CaPt₃Cu₂ in P6/mmm, neutral Ca-on-Cu antisite defect, 36-atom cell, from the pure elements | DFT (r2SCAN) | formation energy E_f -0.18 eV
(100) La₄Pd₂Ag₅ surface in P2/m, 14.8 Å film | DFT (r2SCAN) | calculated VBM–CBM gap 0.00 eV
YCo₂Zn in R3m, neutral Zn vacancy, 32-atom cell, from the pure elements | DFT-PBEsol | formation energy E_f 1.38 eV
AlMg₂SbO₆ in R3 | SevenNet-l3i5+D3(BJ) (machine-learned potential) | bulk elastic modulus 182 GPa
(100) ordered Mg₀.₂Cd₀.₄Zn₀.₄S surface in Imm2, 7.9 Å film | HISS+SOC | electron affinity χ 3.48 eV
Ti₁₅RhAl₈C₈ in P3m1 | hybrid DFT (HSE06) | density of states N(E) averaged over approximately EF ± 0.4 eV 0.341 states/eV per atom
(110) Zr₂NbAg surface in P4/mmm, 7.2 Å film | DFT (r2SCAN) | mean nearest-neighbour (NN) spacing 2.878 Å | extent of the slab's atomic coordinates along the surface normal 4.777 Å | minimum nearest-neighbour distance 2.828 Å
(001) SrAuSn₂ surface in Cmcm, 9.3 Å film | DFT-PBEsol | E_surf 0.63 J/m2
ZrSc₃N₄ in Pm3̄m, C at the N position (next to 6 Sc), 1 in 16 | DFT-PBEsol (remark: doubtful) | density of states N(E) averaged over approximately EF ± 0.4 eV 0.140 states/eV per atom
Zn₃PbS₄ in Pm3̄m | SevenNet-l3i5 (machine-learned potential) (remark: doubtful: the cell and its end members may not have kept one structure) | ΔH_mix relative to PbS (Fm3̄m) and ZnS (Fm3̄m) 146.6 meV atom⁻¹
Y₃Au₂Zn₃, (010)-oriented film, about 10 Å thick (on the ordered crystal's own axes), with Gd for the outermost Y | DFT-PBEsol | mean nearest-neighbour (NN) spacing 2.735 Å | separation of the outermost nuclei along the surface normal 8.352 Å | dNN between a substituted site and the rest of the film 2.992 Å
(100) MgAgCu surface in P4/nmm, 7.6 Å film | DFT (LDA) (remark: doubtful: it includes the strain energy of another functional's geometry) | E_surf 1.39 J/m2
Hf6PdAs2 in P31m, neutral As vacancy, 27-atom cell | hybrid DFT (HSE06) | density of states N(E) averaged over approximately EF ± 0.4 eV 0.556 states/eV per atom
MgNbPt2 in P4/mmm, (110) surface, 6.1 Å film | optB88-vdW | work function φ 4.57 eV
NaBe₄As₃ in P4/mmm, neutral interstitial H, 64-atom cell | hybrid DFT (HSE06) (remark: doubtful: differences from other cells or methods may come from unequal k-meshes, smearings or other settings) | largest on-site spin moment 0.278 μB
ordered Ga₀.₈Al₀.₂As in Imm2 | HSE06@PBE | calculated VBM–CBM gap 1.48 eV [observed: Ga0.8Al0.2As (alloy, F-43m): band gap = 1.76 eV (film, low temperature, -400 mV bias, photocurrent onset)]